Computed values

GGA-PBEsol gives orthorhombic O$_5$RuW in Amm2, no. 38 (+1.5% (100) biaxial strain) a lattice constant a of 3.721 Å, a lattice constant b of 3.963 Å, a lattice constant c of 12.46 Å, a density of 6.595 g/cm³, a mean distance to the nearest neighbour of 1.889 Å and a shortest distance from O to its first shell of neighbours of 1.800 Å. HSE predicts that orthorhombic CuH$_2$NaSe$_2$ in Pccm, no. 49 has a calculated band gap of 2.45 eV. r²SCAN gives monoclinic AlGaN$_5$Sc$_3$ in Cm, no. 8 (remark: without LO-TO splitting) a highest zone-center phonon of 720 cm-1. GGA-PBEsol predicts that cubic Ca$_2$MnO$_6$Ti in Fm$\bar{3}$m, no. 225 (in the unit cell of Sr$_2$TiMnO$_6$) has an electron effective mass of 0.53 m_e.